Simulation summary

compound  case  functional  remark  result
amorphous Ga-Zn mixed oxide with a molar Ga-to-Zn ratio of 5:1  metal with a share of the trapped electrons at an O vacancy holding one H (charge -1; with two electrons trapped on metals)  r2SCAN ΔSCF  not checked against measurements; a learned potential made the glass; without the cell's charged background, about 0.2 eV higher per unit of positive charge; most sites are probably less stable than at charge +1  Ga 2p core-level shift (CLS) averaged over 12 Ga sites and referenced to the mean Ga binding energy in the defect-free film -0.63 eV; lowest Ga 2p binding energy shift among 12 Ga sites with respect to the Ga average in the defect-free film -0.93 eV; Ga 2p core-level binding energy shift relative to the Ga average in the defect-free film (maximum over 12 sites where the atom is Ga) -0.31 eV; mean Ga 2p binding energy of the 6 sites bound to 3 O minus that of all Ga atoms in the defect-free film -0.65 eV; average Ga 2p binding energy of the 4 sites bonded to 3 O and 1 H minus the average for Ga in the defect-free film -0.52 eV
non-crystalline Ga2O3  metal atom (of those within 4 Å) whose 1s level changes most at an O vacancy (charge +2)  HSE06 ΔSCF on r2SCAN geometries  not checked against measurements; a learned potential made the glass; without the cell's charged background, about 0.2 eV higher per unit of positive charge; some sites aren't minima in HSE06; some sites include a lasting rearrangement of the glass  Ga 2p core-level shift (CLS) averaged over 16 Ga sites and referenced to the mean Ga binding energy in the defect-free film 0.47 eV; lowest Ga 2p binding energy shift among 16 Ga sites with respect to the Ga average in the defect-free film -0.87 eV; Ga 2p core-level binding energy shift relative to the Ga average in the defect-free film (maximum over 16 sites where the atom is Ga) 1.25 eV; mean Ga 2p binding energy of the 12 sites bound to 4 O minus that of all Ga atoms in the defect-free film 0.62 eV; mean Ga 2p binding energy of the 3 sites bound to 5 O minus that of all Ga atoms in the defect-free film 0.35 eV
amorphous In-Ga mixed oxide with a molar In-to-Ga ratio of 1:5  Ga atom (with a share of the trapped electrons; neighbours O at 1.88, 1.91 and 2.11 Å; nearest metal Ga at 2.44 Å; 1.47 Å from the defect) at an O vacancy (charge 0; the missing O was bonded to 3 Ga; nearest metals Ga at 1.5 Å, Ga at 1.8 Å, Ga at 2.1 Å, Ga at 3.2 Å and Ga at 3.5 Å)  r2SCAN ΔSCF  not checked against measurements; a learned potential made the glass  core-electron binding energy shift ΔCEBE of Ga 2p from the Ga mean in the defect-free film -0.35 eV
amorphous InGaZnO4 of low density (4.75 g/cm³)  nearest metal to an H on metal at an O vacancy holding two H (charge +2)  LAK ΔSCF on r2SCAN geometries  not checked against measurements; a learned potential made the glass; without the cell's charged background, about 0.2 eV higher per unit of positive charge  Ga 2p core-level shift (CLS) averaged over 6 Ga sites and referenced to the mean Ga binding energy in the defect-free film 0.59 eV; lowest Ga 2p binding energy shift among 6 Ga sites with respect to the Ga average in the defect-free film 0.09 eV; Ga 2p core-level binding energy shift relative to the Ga average in the defect-free film (maximum over 6 sites where the atom is Ga) 1.23 eV